Calculated properties

bare W(110), reaction Ta(NMe2)5 → Ta(NMe2)4* + NMe2* (Ta(NMe2)5 = pentakis(dimethylamido)tantalum) at a full inhibitor layer of butanethiol (bound by BuSH → C4H9* + S* + ½ H2; 2.7 per nm²), 1.48 nm² cell, gas at 10 Pa by transition-state theory on r2SCAN+rVV10 (remark: not checked against measurements; a product has no bond to the surface, and might desorb; an unconfirmed saddle; the inhibitors move aside, over an unknown barrier; with estimated vibrations) → log10 kr (reverse reaction, kr in s⁻¹) at 250 °C 1.7
a-Al2O3 with a surface OH coverage of 7.2 per nm², reaction O-H* + Mo(PhEt)2 → O-Mo(PhEt)(PhEt·H)* (Mo(PhEt)2 = bis(ethylbenzene)molybdenum) at a full inhibitor layer of (dimethylamino)trimethylsilane (bound by SiMe3(NMe2) + H* → SiC3H9* + C2H7N; 2.7 per nm²), 10 Pa gas pressure, 1.11 nm² cell by transition-state theory on HSE06-D3(BJ)//r2SCAN+rVV10 (remark: not checked against measurements; a spectator ligand has slipped on or left its metal; one patch of a glass that a learned potential made; the slab has a lower form; with estimated vibrations) → log10 kr (reverse reaction, kr in s⁻¹) at 250 °C 5.4
clean (0001) surface of ruthenium, reaction Ru(tmm)(CO)3 → C7H5O3Ru* + H* (by C-H scission; Ru(tmm)(CO)3 = tricarbonyl(trimethylenemethane)ruthenium), 10 Pa gas pressure, 1.01 nm² cell by transition-state theory on optB88-vdW//r2SCAN+rVV10 (remark: r2SCAN+rVV10 missed its lab check on sticking probabilities; with estimated vibrations) → log10 kr (reverse reaction, kr in s⁻¹) at 250 °C 7.2, log10 γ (γ = reaction probability per collision) at 250 °C 0.0
bare TiN(100), reaction [C2H3O2]* + Ru(C6H6)(chd) → [C2H3O2]Ru(C6H6)* + chd (Ru(C6H6)(chd) = (benzene)(1,3-cyclohexadiene)ruthenium) at a full inhibitor layer of acetic acid (bound by AcOH → C2H3O2* + ½ H2; 5.6 per nm²), 1.78 nm² cell, gas at 10 Pa by transition-state theory on r2SCAN+rVV10 (remark: not checked against measurements; a higher saddle may lie on the way; a spectator ligand has slipped on or left its metal; from a constrained structure, not a true saddle; the constraint may raise the top; with estimated vibrations) → log10 kr (reverse reaction, kr in s⁻¹) at 250 °C 3.0
clean (111) surface of copper, reaction Zr(NMe2)4 → C8H23N4Zr* + H* (by C-H scission; Zr(NMe2)4 = tetrakis(dimethylamido)zirconium) at a full inhibitor layer of butanethiol (bound by BuSH → C4H9S* + ½ H2; 6.1 per nm²), less one molecule per cell,, 10 Pa gas pressure, 1.48 nm² cell by transition-state theory on optB88-vdW//r2SCAN+rVV10 (remark: not checked against measurements; a product has no bond to the surface, and might desorb; with estimated vibrations) → log10 kr (reverse reaction, kr in s⁻¹) at 250 °C 2.4
Mo(110), with half a layer of O in threefold hollows (2×1), reaction Hf(NMe2)4 → C8H23HfN4* + H* (by C-H scission, on the surface's metal atoms; Hf(NMe2)4 = tetrakis(dimethylamido)hafnium), 1.12 nm² cell, gas at 10 Pa by transition-state theory on optB88-vdW//r2SCAN+rVV10 (remark: r2SCAN+rVV10 missed its lab check on sticking probabilities; a lower path may exist; crowded by its periodic images; other bonds change too; with estimated vibrations) → log10 kr (reverse reaction, kr in s⁻¹) at 250 °C 8.0, log10 γ (γ = reaction probability per collision) at 250 °C 0.0
bare TiSi2 (C54) (001), reaction Hf(NMe2)4 → C8H23HfN4* + H* (by C-H scission; Hf(NMe2)4 = tetrakis(dimethylamido)hafnium) at a full inhibitor layer of butanal (bound by butanal → C4H7O* + H*; 3.8 per nm²), 10 Pa gas pressure, 1.57 nm² cell by transition-state theory on r2SCAN+rVV10 (remark: not checked against measurements; a product has no bond to the surface, and might desorb; an unconfirmed saddle; the inhibitors move aside, over an unknown barrier; the slab has a lower form; with estimated vibrations) → log10 kr (reverse reaction, kr in s⁻¹) at 250 °C 11.6
a-Si3N4 with an areal density of 4.3 per nm² for NH2 and 4.3 per nm² for NH, reaction N-H* + Si2Cl6 → N-Si(SiCl3)Cl2* + HCl, 10 Pa gas pressure, 1.16 nm² cell by transition-state theory on rev-vdW-DF2//r2SCAN+rVV10 (remark: this method missed its lab check on sticking probabilities; its edge-sharing tetrahedra may be unusually reactive; one patch of a glass that a learned potential made; the adsorbed by-product has given its proton to another atom; the slab has a lower form) → log10 kr (reverse reaction, kr in s⁻¹) at 250 °C 6.5
methylated a-SiO2 representing SiOCH, with surface densities of 2.8 nm⁻² for Si-CH3 and 1.4 nm⁻² for OH, reaction Ru(dmbd)(CO)3 → Ru(dmbd)(CO)2* + CO (Ru(dmbd)(CO)3 = tricarbonyl(2,3-dimethylbutadiene)ruthenium) at a full inhibitor layer of (dimethylamino)trimethylsilane (bound by SiMe3(NMe2) + H* → SiC3H9* + C2H7N; 0.7 per nm²), 10 Pa gas pressure, 1.45 nm² cell by transition-state theory on HSE06-D3(BJ)//r2SCAN+rVV10 (remark: not checked against measurements; a product has no bond to the surface, and might desorb; from a constrained structure, not a true saddle; one patch of a glass that a learned potential made; the slab may have a lower form; with estimated vibrations) → log10 kr (reverse reaction, kr in s⁻¹) at 250 °C 9.2
a-HfO2 with a surface OH coverage of 6.7 per nm², reaction O-H* + HfCp(NMe2)3 → O-Hf(C5H5)(NMe2)2* + HNMe2 (HfCp(NMe2)3 = (cyclopentadienyl)tris(dimethylamido)hafnium) at a full inhibitor layer of methanethiol (bound by MeSH + OH* → CH3S* + H2O; 3.3 per nm²), less one molecule per cell,, 10 Pa gas pressure, 1.19 nm² cell by transition-state theory on r2SCAN+rVV10 (remark: not checked against measurements; a spectator ligand has slipped on or left its metal; one patch of a glass that a learned potential made; with estimated vibrations) → log10 kr (reverse reaction, kr in s⁻¹) at 250 °C 11.3
hydroxylated m-ZrO2(-111) surface (4.5 bridging OH/nm²), reaction O-H* + Hf(NMe2)4 → O-Hf(NMe2)3* + HNMe2 (Hf(NMe2)4 = tetrakis(dimethylamido)hafnium) at a full inhibitor layer of acetic acid (bound by AcOH + OH* → C2H3O2* + H2O; 4.5 per nm²), less one molecule per cell,, 10 Pa gas pressure, 1.33 nm² cell by transition-state theory on rev-vdW-DF2//r2SCAN+rVV10 (remark: not checked against measurements; from a constrained structure, not a true saddle; with estimated vibrations) → log10 kr (reverse reaction, kr in s⁻¹) at 250 °C 11.6, log10 γ (γ = reaction probability per collision) at 250 °C -4.8